Computed values

We ran r²SCAN on Cd1 Hf7 Sn2 Ti2 [P4/mmm] and found that its energy above competing phases is 57 meV/atom and its states at Fermi level is 0.72 per eV per atom.
When Ga10 Hf1 La10 O36 Si1 Sr2 [P3] is calculated with r²SCAN, the energy above competing phases is 28 meV/atom.
When CuBeAlSi2S7 [P61] is calculated with r²SCAN, the energy above competing phases is 79 meV/atom and the cohesive energy is 4.27 eV/atom.